{"compound": "3-atom Ru nanocluster on the CH3-capped Si(111) surface, one CH3 per top Si atom", "system": "most favorable adsorption geometry found, cluster unreacted with the surface", "method": "DFT-PBEsol", "remark": "the same calculation in r2SCAN+rVV10 missed its lab check; may include a change of the surface itself; an atom lies within the surface; includes the cost of raising sunken adatoms to the surface; rests on an intact structure that is metastable against reacting with the surface", "energy per atom to break the cluster up completely into isolated adatoms on the surface [eV]": -2.99}